Simulation summary

Y3Mg2Pd2CuAl (space group Amm2)
functional: r2SCAN
DOS at the Fermi level: 0.66 per eV per atom

Mg2SnN (space group P6_3/mmc)
functional: r2SCAN
bulk modulus K: 73 GPa

Pd4AgSb (space group C2/m)
functional: r2SCAN
Sb 5p orbital occupancy per atom: 3.2
occupied Sb 5p band center relative to the Fermi level: -4.71 eV

ordered SnSe0.5S1.5 (space group Cm)
functional: r2SCAN+rVV10
mean atomic volume: 23.9 Å³ per atom

MgMnSnO4 (space group Imma)
functional: r2SCAN+U
modulus of elasticity in shear: 62.6 GPa
Young's modulus: 164 GPa
Poisson ratio (ν): 0.31
theoretical density: 5.11 g/cm3
K: 142 GPa
universal anisotropy index (5G_V/GR + KV/KR − 6): 0.55

Mg4In5 (space group I4/mmm)
functional: r2SCAN
real part of the dielectric function at 633 nm: -39
imaginary permittivity ε″ at 633 nm: 16

Cs3Li2GaMo4O16 (space group I-42d)
functional: r2SCAN
Pugh's ductility index (B/G): 1.54
longitudinal speed of sound: 3.24 km s⁻¹
transverse sound velocity: 1.91 km s⁻¹
vm: 2.12 km s⁻¹
θ_Debye: 243 K
κ_min: 0.58 W/mK

NiRh2F12 (space group P-1)
functional: HSE06
computed Eg^dir: 1.98 eV